Q: What does r²SCAN+rVV10 give for monoclinic Ag1 Te5 in Cm?
A: The real relative permittivity (n² − k²) at 633 nm is 16 and the Im(ε) at 633 nm is 20.

Q: What does DFT-r2SCAN give for orthorhombic Ce3 Pb1 Sn6 in Cmmm?
A: The nearest-neighbour Sn–Sn distance is 3.02 Å, the Ce–Pb nearest-neighbor distance is 3.27 Å and the Ce–Sn nearest-neighbor distance is 3.27 Å.

Task: estimate the DFT-r2SCAN result for tetragonal As5 Hf1 Y4 in I4/m.
Answer: bulk modulus K 91 GPa

Q: What does r²SCAN+rVV10 give for monoclinic Cr1 Mn1 S4 in P2/m?
A: The electric field gradient Vzz at Mn is -0.43 ×10²¹ V/m², the asymmetry parameter η of the Mn EFG tensor is 0.77, the magnitude of the Mn quadrupole coupling constant is 3.39 MHz, the highest zero-field quadrupole resonance frequency of the Mn nuclei is 0.932 MHz, the electric field gradient Vzz at Cr is -0.34 ×10²¹ V/m² and the asymmetry parameter η of the Cr EFG tensor is 0.58.